First-principles data

RPBE//r2SCAN+rVV10 predicts that the reaction O-H* + Si2Cl6 + NMe3 → O-Si(SiCl3)Cl2* + NMe3·HCl (first ligand exchange; SiCl3 = trichlorosilyl) on α-cristobalite SiO2(101) with a single-silanol surface concentration of 4.9 × 10¹⁴ cm⁻² (simulation box cross-sectional area: 1.63 nm2) (remark: r2SCAN+rVV10 missed its lab check on barriers; a higher saddle may lie on the way; other bonds change too; the relay never takes the proton) has a forward barrier relative to an intermediate of 1.63 eV, a saddle-point energy relative to the reactant asymptote of 1.20 eV, a ΔE‡_rev (adsorbed products → TS) of 1.81 eV and an overall ΔE‡ including the desorption step (greatest rise from any state to any that follows it) of 1.63 eV. HSE06-D3(BJ)//r2SCAN+rVV10 gives the reaction SiCl4(g) → SiCl3* + Cl* (dissociative adsorption) at the two atoms of one dimer (bare Ge and bare Ge) on otherwise Cl-saturated Ge(001)(2×1) (slab model with a 2.56 nm² lateral cell) (remark: r2SCAN+rVV10 missed its lab check on barriers) a forward reaction barrier from the adsorbed state of 0.88 eV, a ΔE_TS with reactants at infinite separation as reference of 0.12 eV, a barrier for the reverse reaction of 1.64 eV and an overall kinetic barrier (largest cumulative energy climb between any state and a later one) of 0.88 eV. HSE06-D3(BJ)//r2SCAN+rVV10 with a CCSD(T) cluster correction predicts that the reaction N-H* + SiH3Me → N-SiH2Me* + H2 (first ligand exchange) on β-Si3N4(0001) terminated with 6.0 NH2 and 6.0 NH groups per nm² (simulation box cross-sectional area: 1.50 nm2) (remark: r2SCAN+rVV10 missed its lab check on barriers) has a barrier height ΔE‡ referenced to the adsorbed reactant state of 1.61 eV, a saddle-point energy relative to the reactant asymptote of 1.28 eV, a ΔE‡_rev (adsorbed products → TS) of 2.09 eV and an overall ΔE‡ including the desorption step (greatest rise from any state to any that follows it) of 1.61 eV. rev-vdW-DF2//r2SCAN+rVV10 predicts that the reaction Si-H* + Mn(iPr-amd)2 → Si-Mn(iPr-amd)* + HiPr-amd (ligand exchange on a hydrogen-ended surface; iPr-amd = N,N'-diisopropylacetamidinato) on Si(100)-(2×1) with H-Si-Si-H surface dimers (slab model with a 1.18 nm² lateral cell) (remark: not checked against measurements; crowded by its periodic images) has a forward reaction barrier from the adsorbed state of 0.45 eV, a ΔE_TS with reactants at infinite separation as reference of -0.26 eV and a ΔE‡_rev (adsorbed products) of 0.76 eV.